Simulation summary

Within PBEsol, AgCrTe2 in Cm (remark: not the ground state) is found to have a largest spin moment on one atom of 2.724 μB.
NaCrHfTe4 in Cm was studied in HISS, where its largest spin moment on one atom equals 3.517 μB.
CsCrTe2 in R3m was studied in DD-r2SCANH, where its largest spin moment on one atom equals 3.402 μB.
NiAlF6 in R-3 was studied in HSE06 (remark: doubtful: the run may have ended in a false, metastable or unconverged electronic or spin state), where its largest spin moment on one atom equals 0.928 μB.
CrAsSe in Pca21 (parallel spins) was studied in r²SCAN, where its largest spin moment on one atom equals 3.167 μB.
Within PBEsol, Cr2VNb2N5 in P1 (P1 order) (remark: doubtful) is found to have a largest spin moment on one atom of 1.992 μB.
Within HSE06, K2MnGeF6 in R-3 (+2% biaxial strain in the (0001) plane) is found to have a largest spin moment on one atom of 4.637 μB, an energy relative to the unstrained cell of 3.441 meV/atom and a mean in-plane stress, positive in tension of 1.911 GPa.
Within PBEsol, KNiAu3C6N6 in P312 is found to have a largest spin moment on one atom of 1.572 μB.